GGA-PBEsol run on TiMnAl2 (P4/mmm), Re at the Mn position, 1 in 8 finished: average DOS within approximately ±0.4 eV of the Fermi level = 0.762 states/eV per atom, spin polarization near EF = -16.29 %, total spin magnetic moment of the cell = 18.66 μB, maximum local spin moment = 2.477 μB
GGA-PBEsol run on Ti8V4Pd3Au (Cm) finished: average DOS within approximately ±0.4 eV of the Fermi level = 1.023 states/eV per atom, mixing enthalpy with respect to Ama2 Ti2VAu and Ama2 Ti2VPd = -0.720 meV per atom
BLYP run on ZrNi3Ge2 (P6_3/mmc), Hf at the Zr position, 1 in 6 finished: average DOS within approximately ±0.4 eV of the Fermi level = 0.636 states/eV per atom
rVV10 run on Pd3In (P6_3/mmc), neutral missing Pd atom, 24-atom cell finished: average DOS within approximately ±0.4 eV of the Fermi level = 0.733 states/eV per atom